Calculated properties

When NiPt$_{2}$Sn$_{8}$ intermetallic in P-1 is calculated with r2SCAN, the n(Ni 3d) per atom summed over filled states is 8.9, the E$_{F}$-referenced center of mass of the occupied Ni 3d partial DOS is -2.33 eV, the n(Pt 5d) per atom summed over filled states is 9.0, the E$_{F}$-referenced center of mass of the occupied Pt 5d partial DOS is -3.78 eV, the n(Sn 5s) per atom summed over filled states is 1.6 and the E$_{F}$-referenced center of mass of the occupied Sn 5s partial DOS is -7.04 eV.
When Ca2Pd4AgSb3 in P-4m2 is calculated with r2SCAN, the n(Pd 4d) per atom summed over filled states is 9.4, the E$_{F}$-referenced center of mass of the occupied Pd 4d partial DOS is -3.22 eV, the n(Ag 4d) per atom summed over filled states is 9.9, the E$_{F}$-referenced center of mass of the occupied Ag 4d partial DOS is -4.71 eV, the n(Sb 5s) per atom summed over filled states is 1.6 and the E$_{F}$-referenced center of mass of the occupied Sb 5s partial DOS is -9.90 eV.